Calculated properties

compound, system, method, remark, result
polar o-HfO2 co-doped on the cation sublattice with Al (12.5%) and Nb (12.5%), "stress-free, one quasi-random Hf24Al4Nb4O64 cell, uniform polarization reversal with the polar and spacer layers swapping roles", GGA-PBEsol, not checked against measurements, "energy barrier for polarization reversal 22.6 meV per formula unit; energy of the switched state relative to the initial state, with the dopant sites unchanged 8.9 meV per formula unit; spontaneous polarization Ps (half the switched charge along c) 38.2 μC/cm2"
"cation–anion codoped Pca2₁ ZrO2 (Nb on 3.12% of cation sites, N on 1.56% of anion sites)", "stress-free, one quasi-random Zr31NbO63N cell, uniform polarization reversal through the tetragonal structure", GGA-PBEsol, not checked against measurements, "energy barrier for polarization reversal 39.7 meV per formula unit; energy of the switched state relative to the initial state, with the dopant sites unchanged -0.6 meV per formula unit; spontaneous polarization Ps (half the switched charge along c) 54.3 μC/cm2"
Mg-Hf co-doped wurtzite GaN with 4.17% Mg and 4.17% Hf on the cation sites, "stress-free, one quasi-random Ga44Mg2Hf2N48 cell, uniform polarization reversal through the layered hexagonal structure", r²SCAN+rVV10, not checked against measurements, "energy barrier for polarization reversal 416.8 meV per formula unit; energy of the switched state relative to the initial state, with the dopant sites unchanged 0.9 meV per formula unit; spontaneous polarization Ps (half the switched charge along c) 131.2 μC/cm2"
wurtzite GaN doped with 8.33% Sc on the cation sites, "(0001) film at 0% biaxial strain, one quasi-random Ga44Sc4N48 cell, uniform polarization reversal through the layered hexagonal structure", HSE06 on r²SCAN+rVV10 geometries, not checked against measurements, energy barrier for polarization reversal 515.0 meV per formula unit
wurtzite Ga0.75Sc0.25N doped with 12.5% Lu on the cation sites, "stress-free, one quasi-random Ga30Sc12Lu6N48 cell, lowest unconstrained path found for polarization reversal in 48 formula units", HSE06 on r²SCAN+rVV10 geometries, not checked against measurements, energy barrier for polarization reversal 69.0 meV per formula unit
polar o-HfO2 co-doped on the cation sublattice with Ca (6.25%) and Mo (6.25%), "stress-free, one quasi-random Hf28Ca2Mo2O64 cell, uniform polarization reversal with the polar and spacer layers swapping roles", LDA, not checked against measurements; the band's highest image may be no saddle; another path to the same state is lower, energy barrier for polarization reversal 110.1 meV per formula unit
polar orthorhombic (Pca21) HfO2, "(111) film at -3% biaxial strain, uniform polarization reversal with the polar and spacer layers swapping roles", r²SCAN+rVV10, not checked against measurements, energy barrier for polarization reversal 48.2 meV per formula unit; spontaneous polarization Ps (half the switched charge along c) 60.0 μC/cm2; out-of-plane Ps 36.2 μC/cm2
polar orthorhombic (Pca21) HfO2 with Nb on 12.5% of the cation sites and N on 6.25% of the anion sites, "stress-free, one quasi-random Hf28Nb4O60N4 cell, uniform polarization reversal with the polar and spacer layers swapping roles", r²SCAN+rVV10, not checked against measurements, "energy barrier for polarization reversal 95.1 meV per formula unit; energy of the switched state relative to the initial state, with the dopant sites unchanged 37.7 meV per formula unit; spontaneous polarization Ps (half the switched charge along c) 55.3 μC/cm2"
"lanthanum-doped Hf0.5Zr0.5O2 in the polar Pca2_1 phase, La on 6.25% of cation sites with compensating V_O on 1.56% of O sites", "(111) film at +1% biaxial strain, one quasi-random Hf15Zr15La2O63 cell, uniform polarization reversal with the polar and spacer layers swapping roles", r²SCAN+rVV10, not checked against measurements, "energy barrier for polarization reversal 44.7 meV per formula unit; energy of the switched state relative to the initial state, with the dopant sites unchanged 24.4 meV per formula unit; spontaneous polarization Ps (half the switched charge along c) 43.7 μC/cm2; out-of-plane Ps 25.1 μC/cm2"
"nickel-doped HfO2 in the polar Pca2_1 phase, Ni on 6.25% of cation sites with compensating V_O on 3.12% of O sites", "stress-free, one quasi-random Hf30Ni2O62 cell, lowest unconstrained path found for polarization reversal in 32 formula units", r²SCAN, not checked against measurements; an electronic state is unsure, energy barrier for polarization reversal 40.4 meV per formula unit
wurtzite GaN with Sc on 50% of the cation sites, "(0001) film at +3% biaxial strain, one quasi-random Ga24Sc24N48 cell, lowest unconstrained path found for polarization reversal in 48 formula units", LDA, not checked against measurements, energy barrier for polarization reversal 25.3 meV per formula unit
"scandium-doped Hf0.5Zr0.5O2 in the polar Pca2_1 phase, Sc on 6.25% of cation sites with compensating V_O on 1.56% of O sites", "(001) film at +1% biaxial strain, one quasi-random Hf15Zr15Sc2O63 cell, uniform polarization reversal with oxygen crossing the cation planes, through Pbcm", GGA-PBEsol, not checked against measurements, "energy barrier for polarization reversal 153.0 meV per formula unit; energy of the switched state relative to the initial state, with the dopant sites unchanged 2.4 meV per formula unit; spontaneous polarization Ps (half the switched charge along c) 67.4 μC/cm2"